Simulation summary

crystal & space group & method & result \\
\hline
Mg2FeRuO6 & R3 & r2SCAN+U & hole effective mass in the ab plane 3.3 m_e; c-axis hole effective mass 3.5 m_e \\
YNi2Ga2 & P4/nmm & DFT (r2SCAN) & volume 16.0 Å³ per atom \\
lanthanum tin germanide (La8SnGe5) & I-4, no. 82 & DFT (r2SCAN) & elastic stiffness C16 -2.5 GPa \\
Hf2ON2 & P1 & DFT (r2SCAN) & hafnium 5d occupation number per atom 1.9; VBM-referenced center of mass of the occupied Hf 5d partial DOS -3.44 eV; oxygen 2p occupation number per atom 5.0; VBM-referenced center of mass of the occupied O 2p partial DOS -4.28 eV; nitrogen 2p occupation number per atom 4.2; VBM-referenced center of mass of the occupied N 2p partial DOS -2.27 eV \\